{"formula": "C7 Ge1 Si8", "sg": "No. 38", "case": "N-for-C substitution (site 1 of 4), sublattice concentration 1/14", "xc": "BEEF-vdW", "substitution energy E_sub [eV]": -0.06}